DFT results

We ran r²SCAN on 4H-SiC with an amorphous Y<sub>0.9</sub>Zr<sub>0.1</sub>O<sub>0.94</sub>N<sub>0.4</sub> overlayer (remark: a learned potential made the glass) and found that its gate dielectric density is 4.94 g/cm^3 and its insulator ε<sub>∞</sub> is 4.58.
We ran r²SCAN on GaN with an amorphous Hf<sub>0.9</sub>Al<sub>0.1</sub>O<sub>1.95</sub> overlayer (remark: a learned potential made the glass) and found that its gate dielectric density is 8.42 g/cm^3 and its insulator ε<sub>∞</sub> is 4.00.